DFT results

According to DFT (r2SCAN), chlorine incorporated on the ruthenium sublattice at the Σ5 (210) symmetric tilt grain boundary about [001] in CsCl-type RuAl (solute coverage 2.51 atoms/nm²) (remark: the solute changed the boundary's structure) has a minimum Cl–Ru separation of 2.28 Å, a minimum Cl–Al separation of 2.83 Å and a segregation-induced normal expansion of the grain boundary, relative to the undecorated boundary of 0.15 Å.